hexafluoroacetylacetone (enol) adsorbed on bare rutile SnO2(110), molecularly adsorbed at 0.78 per nm² by r2SCAN+rVV10 (remark: at best metastable, as a reacted form is lower in r2SCAN+rVV10) => largest Δd(C-O) on adsorption 0.083 Å
gaseous SiMe2(OSiH3), name: dimethyl(siloxo)silicon by ωB97M-V without VV10//ωB97X-D3(BJ) (remark: not checked against measurements) => isotropic static electronic polarizability 13.0 Å3
a-SiO2 (4.1 OH/nm²), etch step (*O)SiF3 + PF5(g) → *OPF4 + SiF4(g) (PF5 breaking the last Si-O back bond; once the site has reacted with 2 HF), Si site with initial Si-F bond lengths of 1.56, 1.57 and 1.57 Å and Si-O of 1.60 Å, cleavage of the 1.60 Å bond, 1.45 nm² surface cell by r2SCAN+rVV10 (remark: not checked against measurements; one patch of a glass that a learned potential made; one site of one small amorphous model; the surface is metastable, as it has a lower form) => reactant adsorption energy (negative if bound) -0.47 eV, E_rxn (non-interacting products minus non-interacting reactants) 0.09 eV, reaction energy E_rxn (separated reactants to separated products, best of the sites sampled) -0.15 eV, relative energy of the adsorbed product state (separated reactants = 0) -0.28 eV
rutile TiO2 with 3 Ga for Ti and 1 interstitial Ga in 12 formula units, lowest arrangement found, stress-free, space group P1, the ideal rutile cell's axes a ≤ b, single domain at 0 K and fixed strain by DFT (LDA) (remark: the same calculation in r2SCAN+rVV10 missed its lab check; the rutile cell can't hold a distortion that may lower it; undoped rutile TiO2 comes out much too soft) => c-axis large-signal dielectric constant κ for a ±1 MV/cm field swing 75.3, induced polarization at 1 MV/cm in the stiffer direction along the c axis 6.27 μC/cm², energy storage density at 1 MV/cm in the stiffer direction along the c axis 3.05 J/cm³, induced dipole moment per unit volume at 1 MV/cm along +c or −c, whichever is dielectrically softer 6.90 μC/cm², energy storage density at 1 MV/cm in the softer direction along the c axis 3.47 J/cm³